Simulation summary

At the DFT (PBE) level, an Ag dopant on a Ni site (AgNi) in Ru2Ni (P-3m1, no. 164) (25% Ag-doped) shows a density of states N(E) averaged over approximately EF ± 0.4 eV of 1.207 states/eV per atom.

At the DFT (PBEsol) level, a Ge dopant on a Si site (GeSi) (next to 2 Pd, 5 Si, 2 Ti and 3 Zr) in Zr2TiPdSi4 (Pm, no. 6) (25% Ge-doped) shows a density of states N(E) averaged over approximately EF ± 0.4 eV of 0.435 states/eV per atom.

According to DFT (PBE), a N dopant on a C site (NC) (next to 2 C and 2 Si) in SiC (silicon carbide) (Cm, no. 8) (1 of 15 replaced) has a density of states N(E) averaged over approximately EF ± 0.4 eV of 0.148 states/eV per atom.

According to DFT (PBEsol), FeCoB (Ima2) has a density of states N(E) averaged over approximately EF ± 0.4 eV of 0.820 states/eV per atom, a spin polarisation of the electronic states near the Fermi level of -29.95 % and a largest local magnetic moment (spin contribution) of 1.899 μ_B.

According to r2SCAN meta-GGA, a neutral C vacancy (VC) (next to 4 Mo and 2 W) in WMoC (P21212, no. 18) (24-atom supercell) has a density of states N(E) averaged over approximately EF ± 0.4 eV of 0.507 states/eV per atom.

According to DFT (PBE), RhGe (P63mc) has a density of states N(E) averaged over approximately EF ± 0.4 eV of 0.550 states/eV per atom.

According to revPBE, a S dopant on a N site (SN) (site 1 of 6) in ScTiN2 (P3m1, no. 156) (16.7% S-doped) has a density of states N(E) averaged over approximately EF ± 0.4 eV of 0.321 states/eV per atom.

According to DFT (PBEsol), SrPt5 (P6/mmm) has a density of states N(E) averaged over approximately EF ± 0.4 eV of 0.669 states/eV per atom.

At the r2SCAN meta-GGA level, a neutral Nb vacancy (VNb) in TaNbC2 (Pmma, no. 51) (32-atom supercell) shows a density of states N(E) averaged over approximately EF ± 0.4 eV of 0.407 states/eV per atom.

At the DFT (PBEsol) level, RbKW2O6 (Fm-3m) shows a density of states N(E) averaged over approximately EF ± 0.4 eV of 0.200 states/eV per atom, a VRH shear modulus G of 134.3 GPa, an isotropic Young's modulus in the Voigt–Reuss–Hill (VRH) scheme of 334.6 GPa, a maximum zone-centre phonon frequency ω_max of the modelled cell of 805.1 cm-1, a polycrystalline Poisson's ratio ν (Hill average) of 0.245 and a longitudinal sound speed in the polycrystalline material of 7.051 km s⁻¹.

According to DFT (PBE), a freestanding sheet of SnTe5 has a density of states N(E) averaged over approximately EF ± 0.4 eV of 0.407 states/eV per atom.

At the optB86b-vdW level, a Bi dopant on a Te site (BiTe) (site 6 of 8) in W3MoTe8 (Pm, no. 6) (12.5% Bi-doped) shows a density of states N(E) averaged over approximately EF ± 0.4 eV of 0.374 states/eV per atom.

According to DFT (PBE), CoBi3 (Pnma, no. 62) has a density of states N(E) averaged over approximately EF ± 0.4 eV of 0.645 states/eV per atom.

At the r2SCAN meta-GGA level, Ge substituting for Al (next to 6 Al, 4 Ir and 4 Ni) in IrCoNiAl3 (P4mm) (8.33% Ge) shows a density of states N(E) averaged over approximately EF ± 0.4 eV of 0.289 states/eV per atom, a spin polarisation of the electronic states near the Fermi level of 13.02 %, a M_tot per cell of 3.245 μ_B and a largest local magnetic moment (spin contribution) of 0.835 μ_B.

According to PW91, a neutral Rh interstitial in Al2Rh (P4/mmm) (24-atom cell) has a density of states N(E) averaged over approximately EF ± 0.4 eV of 0.342 states/eV per atom.

According to TPSS, a vanadium dopant on a Ta site in TiTaNb2C2 (P3m1, no. 156) (1 of 4 replaced) has a density of states N(E) averaged over approximately EF ± 0.4 eV of 0.598 states/eV per atom.